Crystal & Symmetry & System & Theory & Remark & me* [m₀] \\
\hline
Hg3MgS4 & Amm2 & - & DFT-r2SCAN & - & 0.07 \\
hexagonal SrNiO3 & - & +2.4% isotropic strain within the (11-20) plane & AM05 & doubtful & 1.30 \\
C9Fe3O9Te2 & P-1 & at 1.5 GPa & r²SCAN+rVV10+SOC & doubtful & 3.91 \\
wurtzite LiBr & - & external pressure of 4.5 GPa & WC & - & 0.38 \\